LiLa2FeO6 [R-3] by r²SCAN (remark: not the ground state; doubtful: two programs disagree under PBEsol) -> calculated band gap 1.23 eV